crystal & system & theory & result \\
\hline
layered hexagonal (held flat) ZnO with Be on 8.33% of the cation sites & clamped to the wurtzite phase's (0001) plane at -2% biaxial strain, one quasi-random Zn44Be4O48 cell & r2SCAN+rVV10 & effective coordination number of Zn 3.4; average first-shell bond length of Zn 1.889 Å; effective coordination number of Be 3.0; average first-shell bond length of Be 1.521 Å; effective coordination number of O 2.9; average first-shell bond length of O 1.809 Å \\
sphalerite-structure ZnS:Cd (25 at.% of cations) & fully relaxed, single Zn₃₆Cd₁₂S₄₈ SQS & r2SCAN+rVV10 & effective coordination number of Zn 4.0; average first-shell bond length of Zn 2.335 Å; effective coordination number of Cd 4.0; average first-shell bond length of Cd 2.508 Å; effective coordination number of S 3.9; average first-shell bond length of S 2.366 Å \\
layered hexagonal (held flat) ZnS with Cd on 33.3% of the cation sites & stress-free, one quasi-random Zn32Cd16S48 cell & r2SCAN+rVV10 & effective coordination number of Zn 3.4; average first-shell bond length of Zn 2.323 Å; effective coordination number of Cd 4.2; average first-shell bond length of Cd 2.556 Å; effective coordination number of S 3.5; average first-shell bond length of S 2.382 Å \\
ZnS in the NaCl (B1) structure containing 41.7% cadmium on the metal sites & fully relaxed, single Zn₂₈Cd₂₀S₄₈ SQS & r2SCAN+rVV10 & effective coordination number of Zn 4.4; average first-shell bond length of Zn 2.432 Å; effective coordination number of Cd 5.4; average first-shell bond length of Cd 2.674 Å; effective coordination number of S 4.5; average first-shell bond length of S 2.512 Å \\
zinc-doped ZrO₂ in the polar Pca2_1 phase, Zn on 3.12% of cation sites with compensating V_O on 1.56% of O sites & epitaxially strained to the (111) plane of the polar phase at -2% biaxial strain, in its own lowest-energy orientation, single Zr₃₁ZnO₆₃ SQS & r2SCAN+rVV10 & effective coordination number of Zn 4.9; average first-shell bond length of Zn 2.066 Å; effective coordination number of Zr 6.7; average first-shell bond length of Zr 2.130 Å; effective coordination number of O 3.4; average first-shell bond length of O 2.128 Å \\
wurtzite Zn0.67Mg0.33O with Ge on 4.17% of the cation sites and compensating vacancies on 4.17% of the cation sites & stress-free, one quasi-random Zn28Mg16Ge2O48 cell & r2SCAN+rVV10 & effective coordination number of Zn 3.9; average first-shell bond length of Zn 1.968 Å; effective coordination number of Mg 4.0; average first-shell bond length of Mg 1.962 Å; effective coordination number of Ge 3.9; average first-shell bond length of Ge 1.771 Å \\
layered hexagonal (held flat) ZnO with Na on 25% of the cation sites and Al on 25% of the cation sites & stress-free, one quasi-random Zn24Na12Al12O48 cell & r2SCAN+rVV10 & effective coordination number of Zn 4.3; average first-shell bond length of Zn 2.017 Å; effective coordination number of Na 4.6; average first-shell bond length of Na 2.230 Å; effective coordination number of Al 4.3; average first-shell bond length of Al 1.841 Å \\